Compound & Space group & Theory & Lowest optical phonon at the zone centre (negative if imaginary) [cm⁻¹] \\
\hline
FePdSb4 & P21/c & PBEsol & 54.52 \\
Co$_3$PdNi & Cmcm & EAM (force field) & 52.25 \\
HfCoSi2 & Cmcm & PBEsol & 84.45 \\
CaP4 & P21/c & PET-OMAD-S+D3(BJ) (machine-learned potential) & 69.49 \\
Li2MgTiO4 & I-4m2 & MACE-MPA-0 (machine-learned potential) & -165.7 \\
Cr2Ta2C3 & C2/m & PBEsol & 134.0 \\
ScCoGe & P-62m & PBEsol & 86.31 \\
Y$_2$FeC$_2$ & C2/m & PBEsol & 130.8 \\